cubic VRu₂Zn(1 1 0) (Fm3̄m), 4.2 Å thick film
functional: HSE06
average DOS within approximately ±0.2 eV of the Fermi level: 0.614 states/eV per atom

KBPO4F (Cc), neutral F vacancy, 48-atom cell
functional: r²SCAN
total spin moment per cell: 1 Bohr magnetons
max. atomic spin moment m_s: 0.195 Bohr magnetons

AlGaN2 (P3m1), neutral Al vacancy (site 1 of 2), 32-atom cell
functional: LDA
remark: doubtful: the moment doesn't fit the electron count, so bands are partly filled on this k-mesh
total spin moment per cell: 1.869 Bohr magnetons
max. atomic spin moment m_s: 0.227 Bohr magnetons

cubic MnNi₂Zn(1 1 0) (Fm3̄m), 4.0 Å thick film
functional: PBEsol+SOC
vacuum work function: 4.34 eV